Simulation summary

- clean (110) surface of AlAs, reaction Sn (adatom) + Al (top layer) → Sn (top layer) + Al (adatom) (incorporation of an adatom), 1.36 nm² cell: r2SCAN+rVV10 change in the cell's outward dipole (with Sn in the top layer, and the Al atom that it displaced as an adatom nearby, from the slab with Sn as an adatom) -0.01 e Å
- zinc-blende gallium(III) phosphide in F-43m, gallium-vacancy-assisted migration of gallium-site yttrium, path: the lowest for long-range travel, charge -3: DFT (PBEsol) (remark: not checked against measurements) migration energy barrier 2.24 eV, volume of migration, defined as +∂E_m/∂p -0.9 Å^3, lowest slope of migration energy vs. tensile biaxial strain in the (001) plane among hop orientations -47 meV/%, dE_m/dε for in-plane biaxial strain, (001) plane (ε > 0 in tension, max. over orientations) 75 meV/%, min. dE_m/dε over orientations (uniaxial stress ∥ [110], tensile ε > 0) -50 meV/%, maximum strain derivative of the migration barrier over orientations, uniaxial stress along [110] (tensile strain positive) 92 meV/%
- baddeleyite (zirconium oxide), technetium at the zirconium position (TcZr), net spin 3 μB at charge 0 and 2 μB at charge -1: hybrid DFT (HSE06) (remark: such barriers missed their lab check, and real ones can be far lower) ΔE_b for electron capture, q = 0 (classical, from potential energy curves along the configuration coordinate) 0.11 eV, nonradiative electron capture barrier in the Marcus approximation, charge state 0 before capture 0.09 eV
- alpha-quartz germanium oxide, aluminum at the germanium position (AlGe), charge +1, spin 1, about C2 symmetry, nucleus: O with 1 Al at 1.68 Å and 1 Ge at 1.72 Å, 2.72 Å from the atom with the most spin, mean of 2 alike: r2SCAN on HSE06 geometries ¹⁷O nuclear quadrupole coupling e²Qq/h -4.77 MHz, Voronoi spin population of the atom 0.127 electrons
- zircon (ZrSiO4), yttrium at the zirconium position (YZr), charge 0, spin 1/2, about C1 symmetry, nucleus: O with 1 Si at 1.64 Å and 2 Zr at 2.16 to 2.28 Å, 2.69 Å from the atom with the most spin: hybrid DFT (HSE06) (remark: the defect's images may have set the spin's place) Fermi contact hyperfine coupling a_iso of ¹⁷O -4.91 MHz, ¹⁷O dipolar hyperfine coupling T (A∥ = a_iso + 2T) -2.56 MHz, ¹⁷O nuclear quadrupole coupling e²Qq/h 3.27 MHz, EFG asymmetry (V_xx − V_yy)/V_zz 0.81, Voronoi spin population of the atom 0.013 electrons, integrated s spin density inside the atomic PAW sphere 0.001 electrons
- a-InGaO (In:Ga = 2:1), O atom (bonded to 1 In and 2 Ga; 3.83 Å from the defect) at an O vacancy (charge +2; the missing O was bonded to 3 In; nearest metals In at 1.8 Å, In at 2.1 Å, In at 2.5 Å, In at 3.3 Å and Ga at 3.3 Å): HSE06 on r2SCAN geometries (remark: such values missed their lab check; a learned potential made the glass; includes a lasting rearrangement of the glass) ¹⁷O quadrupolar coupling constant C_Q 3.21 MHz
- hafnium dioxide in Pca2_1, yttrium–zirconium defect pair (YHf–ZrHf), charge +1, spin 1, about C1 symmetry, nucleus: O with 2 Hf at 2.10 to 2.14 Å, 1 O at 2.31 Å and 1 Y at 2.37 Å, 4.39 Å from the atom with the most spin: r2SCAN on HSE06 geometries (remark: the electron may be partly the host's own) ¹⁷O nuclear quadrupole coupling e²Qq/h -8.24 MHz, Voronoi spin population of the atom 0.514 electrons
- acid hydrolysis of the Si–O bond in the SiO2 cluster model Si(OH)2F-OSi(OH)3 by aqueous H3O⁺, 2 further explicit waters, etchant at 1 mol/L, associative path: LC-ωPBE-D3(BJ)/SMD//B3LYP-D4 (remark: this method missed its lab check; in ωB97M-V/SMD it lies below a neighboring minimum, so is no barrier from that side; probably too high, as the hydronium must stay beside the bond) G(TS3, Si-O breaking + H transfer) − G(separated reactants) at 25 °C 79.2 kJ mol⁻¹
- interstitial O in the near-interface region of the Al2O3/As-terminated In0.5Ga0.5As(001) system, 0.4 Å into the In0.5Ga0.5As from interface 1, the upper As-terminated (001) face of In0.5Ga0.5As against Al2O3, bonded to 3 Al at charge 0, bonded to 3 Al at charge -2: hybrid DFT (HSE06) (remark: one site in one model; one charge is only metastable; the defect moves or rebonds away from this site; its depth differs with its charge; this method missed its lab check) (0/-1) charge transition level above the VBM of In0.5Ga0.5As -0.84 eV, energy from the 0/-1 defect transition level up to the In0.5Ga0.5As CBM 1.36 eV, 0/-1 CTL referenced to the VBM of amorphous Al2O3 3.18 eV, (0/-1) charge transition level below the CBM of amorphous Al2O3 2.25 eV
- pre-reaction complex of the gas-phase ligand exchange RhCl3 + SiH(CH3)3 → RhHCl2 + SiCl(CH3)3, singlet: PW6B95-D3(BJ)//ωB97X-D3(BJ) (remark: not checked against measurements; a ground state's spin is unsure) enthalpy at 298 K with respect to the infinitely separated reactants -130.8 kJ mol⁻¹
- antiparallel bilayer of CdI2-type CaCl2 midway between AbC AcB and AbC BaC stacking, sites lettered from the bottom, anions in capitals: optB86b-vdW (remark: not checked against measurements) energy referenced to the AbC AcB stacking order 16.90 meV per unit cell, vertical separation between the closest atomic planes of neighboring layers 3.075 Å
- ferroelectric lithium tantalate, nickel at the lithium position (NiLi): hybrid DFT (HSE06) (remark: a charge may not be stable; this method missed its lab check on levels) emission FWHM at room temperature for electron capture in charge state +2 0.80 eV